Q: What does r²SCAN give for RhCu₂Al₆ in C2/m, No. 12?
A: The shortest distance from Rh to its first shell of neighbours is 2.507 Å and the longest distance from Rh to its first shell of neighbours is 2.798 Å.

Q: What does GGA-PBE give for RuRhCo₂ in C2/m, No. 12?
A: The shortest distance from Rh to its first shell of neighbours is 2.591 Å and the longest distance from Rh to its first shell of neighbours is 2.631 Å.

Q: What does GGA-PBEsol give for Rh2NiCu2Al5 in C2/m?
A: The shortest distance from Rh to its first shell of neighbours is 2.512 Å and the longest distance from Rh to its first shell of neighbours is 3.030 Å.